## 4H-carborundum, fluorine–scandium defect pair (F_{i}–Sc_{Si}), 4H polytype, charge +1, spin 1/2, on the quasi-cubic site of Si, about Cs symmetry, nucleus: Si with 4 C at 1.84 to 1.97 Å and 1 Sc at 2.60 Å, 1.88 Å from the atom with the most spin
r2SCAN on HSE06 geometries results
Voronoi spin population of the atom: 0.005 electrons

## ZB indium monophosphide, phosphorus–carbon defect pair (P_{In}–C_{P}), charge 0, spin 1/2, about Cs symmetry, nucleus: P with 1 C at 1.79 Å and 2 P at 2.37 to 2.38 Å, part of the defect, 2.6 Å from the atom with the most spin
HSE results
Voronoi spin population of the atom: 0.164 electrons
spin-up minus spin-down s occupation in the atom's PAW sphere: 0.103 electrons
Np↑ − Np↓ in the atom's PAW sphere: 0.054 electrons
integrated d spin density inside the atomic PAW sphere: 0.003 electrons

## monoclinic gallium sesquioxide, vacancy–sulfur defect pair (V_{Ga}–S_{O}), charge 0, spin 1/2, on the Ga site with 4 O at a mean 1.84 Å and the O site with 3 Ga at a mean 1.87 Å, about C1 symmetry, nucleus: S with 1 O at 1.60 Å and 1 Ga at 2.30 Å, part of the defect and with the most spin
HSE results
remark: a lower, rearranged state exists
Voronoi spin population of the atom: 0.558 electrons
spin-up minus spin-down s occupation in the atom's PAW sphere: 0.031 electrons
Np↑ − Np↓ in the atom's PAW sphere: 0.364 electrons
integrated d spin density inside the atomic PAW sphere: 0.004 electrons

## rutile titanium(IV) oxide (P42/mnm), titanium-site silver (Ag_{Ti}), charge 0, spin 1/2, about D2h symmetry, nucleus: Ag with 6 O at 2.00 to 2.09 Å, part of the defect and with the most spin
DD-PBE0 on HSE06 geometries results
remark: this charge is never the stable one
Voronoi spin population of the atom: 0.376 electrons